Calculated properties

[RuF2(H2O)4]⁺(aq) (octahedral, doublet) was studied in B3LYP-D4/C-PCM with 12 explicit outer waters, where its mean distance from ruthenium to the coordinated fluorine atoms equals 1.993 Å, its average Ru–Ow bond distance equals 2.071 Å, its number of solute–outer water hydrogen bonds with the solute as donor equals 8 and its number of solute–outer water hydrogen bonds with the solute as acceptor equals 4.
aqueous [RuF4(OH)(H2O)]²⁻ (octahedral, doublet) was studied in B3LYP-D4/C-PCM with 12 explicit outer waters, where its mean distance from ruthenium to the coordinated fluorine atoms equals 2.041 Å, its average Ru–O(hydroxide) bond length equals 1.977 Å, its average Ru–Ow bond distance equals 2.102 Å, its number of solute–outer water hydrogen bonds with the solute as donor equals 3 and its number of solute–outer water hydrogen bonds with the solute as acceptor equals 11.
Within B3LYP-D4/C-PCM with 12 explicit outer waters, [RuF(H2O)5]2+ (solvent: water) (octahedral, doublet) is found to have a mean distance from ruthenium to the coordinated fluorine atoms of 1.979 Å, an average Ru–Ow bond distance of 2.064 Å, a number of solute–outer water hydrogen bonds with the solute as donor of 10 and a number of solute–outer water hydrogen bonds with the solute as acceptor of 2.
Within B3LYP-D4/C-PCM with 12 explicit outer waters, the aqueous species RuF4(OH)2²⁻ (octahedral, triplet) is found to have a mean distance from ruthenium to the coordinated fluorine atoms of 1.970 Å, an average Ru–O(hydroxide) bond length of 1.948 Å, a number of solute–outer water hydrogen bonds with the solute as donor of 1 and a number of solute–outer water hydrogen bonds with the solute as acceptor of 9.
Within B3LYP-D4/C-PCM with 12 explicit outer waters, the [RuF2(H2O)4] species in an aqueous medium (octahedral, singlet) is found to have a mean distance from ruthenium to the coordinated fluorine atoms of 2.136 Å, an average Ru–Ow bond distance of 2.158 Å, a number of solute–outer water hydrogen bonds with the solute as donor of 8 and a number of solute–outer water hydrogen bonds with the solute as acceptor of 8.
aqueous [RuF2(OH)3(H2O)]⁻ (octahedral, triplet) was studied in B3LYP-D4/C-PCM with 12 explicit outer waters, where its mean distance from ruthenium to the coordinated fluorine atoms equals 2.001 Å, its average Ru–O(hydroxide) bond length equals 1.946 Å, its average Ru–Ow bond distance equals 2.082 Å, its number of solute–outer water hydrogen bonds with the solute as donor equals 5 and its number of solute–outer water hydrogen bonds with the solute as acceptor equals 9.